{"compound": "ZrPtGe2", "space_group": "Pmn21", "system": "neutral Zr interstitial, 32-atom cell", "method": "PBEsol", "electronic density of states near the Fermi level (within about 0.4 eV) [states/eV per atom]": 0.427}
{"compound": "Co2AlSi2", "space_group": "P-3m1", "method": "PBE", "electronic density of states near the Fermi level (within about 0.2 eV) [states/eV per atom]": 0.304}